* eta2-AlCu: r²SCAN+SOC density of electronic states g(E) within roughly 0.4 eV on either side of the Fermi level 0.196 states/eV per atom
* anti-CdI2-type dititanium oxide (P-3m1), N at the O position (N<sub>O</sub>), 5.56% N-doped: r²SCAN+rVV10 density of electronic states g(E) within roughly 0.4 eV on either side of the Fermi level 0.359 states/eV per atom
* Ag<sub>5</sub>Al<sub>2</sub>CuNi<sub>2</sub> (Pm): PBEsol density of electronic states g(E) within roughly 0.4 eV on either side of the Fermi level 0.643 states/eV per atom, electron spin polarization in an energy window around E<sub>F</sub> -21.34 %, largest local spin magnetic moment μ<sub>spin</sub> 0.311 μB, ΔE<sub>mix</sub> vs. R3m NiCu<sub>3</sub>Al and R3m NiAg<sub>3</sub>Al 22.00 meV atom⁻¹
* BaGa<sub>4</sub>Ir<sub>2</sub>Rh (R-3m), Co at the Ir position (Co<sub>Ir</sub>), substituted fraction x = 1/8: HSE06 density of electronic states g(E) within roughly 0.4 eV on either side of the Fermi level 0.326 states/eV per atom
* C<sub>6</sub>NbTa<sub>2</sub>V<sub>3</sub> (P4mm), neutral vacant vanadium site (Va<sub>V</sub>) (site 3 of 3), 48-site supercell: r²SCAN+D3(BJ) density of electronic states g(E) within roughly 0.4 eV on either side of the Fermi level 0.399 states/eV per atom
* Co<sub>3</sub>Cu<sub>3</sub>Sn<sub>2</sub> (Pmmm): PBEsol density of electronic states g(E) within roughly 0.4 eV on either side of the Fermi level 0.969 states/eV per atom, electron spin polarization in an energy window around E<sub>F</sub> -38.53 %, largest local spin magnetic moment μ<sub>spin</sub> 0.852 μB
* Rh<sub>4</sub>Sc<sub>2</sub>SnZn (R-3m), In at the Zn position (In<sub>Zn</sub>), substituted fraction x = 1/4: LDA density of electronic states g(E) within roughly 0.4 eV on either side of the Fermi level 0.441 states/eV per atom
* As<sub>3</sub>La<sub>8</sub>NP<sub>3</sub> (R-3m), neutral vacant La site (Va<sub>La</sub>) (5-fold site), 30-site supercell: r²SCAN+SOC density of electronic states g(E) within roughly 0.4 eV on either side of the Fermi level 0.410 states/eV per atom
* cubic copper chromite, Ni at the Cr position (Ni<sub>Cr</sub>), 25% Ni-doped: r2SCAN (remark: doubtful) density of electronic states g(E) within roughly 0.4 eV on either side of the Fermi level 0.454 states/eV per atom, electron spin polarization in an energy window around E<sub>F</sub> 99.35 %, total spin magnetic moment of the cell 8 μB, largest local spin magnetic moment μ<sub>spin</sub> 2.368 μB
* CuHf<sub>5</sub>Rh<sub>4</sub> (P4/mmm), neutral antisite Cu on the Rh sublattice (Cu<sub>Rh</sub>) (next to 1 Cu, 8 Hf and 5 Rh), 40-site supercell: r2SCAN density of electronic states g(E) within roughly 0.4 eV on either side of the Fermi level 0.734 states/eV per atom
* Hf<sub>2</sub>Se<sub>10</sub>TiV<sub>2</sub> (P-3m1): TM density of electronic states g(E) within roughly 0.4 eV on either side of the Fermi level 0.454 states/eV per atom, electron spin polarization in an energy window around E<sub>F</sub> 60.10 %, largest local spin magnetic moment μ<sub>spin</sub> 1.357 μB
* LaYAl2 (Fm-3m), neutral Y-on-La antisite, 32-atom cell: AM05 density of electronic states g(E) within roughly 0.4 eV on either side of the Fermi level 0.488 states/eV per atom
* gamma-trititanium pentoxide (C2/c), vanadium at the Ti position (site 2 of 2), substituted fraction x = 1/12: r2SCAN density of electronic states g(E) within roughly 0.4 eV on either side of the Fermi level 0.430 states/eV per atom, electron spin polarization in an energy window around E<sub>F</sub> 41.68 %, total spin magnetic moment of the cell 0.997 μB, largest local spin magnetic moment μ<sub>spin</sub> 1.950 μB
* orthorhombic copper germanium selenide (Imm2), Zn at the Cu position (Zn<sub>Cu</sub>), 10% Zn-doped: vdW-DF3-opt2 density of electronic states g(E) within roughly 0.4 eV on either side of the Fermi level 0.194 states/eV per atom
* Al<sub>5</sub>In (P4/mmm): PBEsol density of electronic states g(E) within roughly 0.4 eV on either side of the Fermi level 0.422 states/eV per atom
* Fe<sub>4</sub>Ni<sub>3</sub> (P-1), neutral vacant Fe site (Va<sub>Fe</sub>) (site 1 of 5), 28-site supercell: r2SCAN density of electronic states g(E) within roughly 0.4 eV on either side of the Fermi level 0.670 states/eV per atom, electron spin polarization in an energy window around E<sub>F</sub> -58.65 %, total spin magnetic moment of the cell 51.58 μB, largest local spin magnetic moment μ<sub>spin</sub> 3.034 μB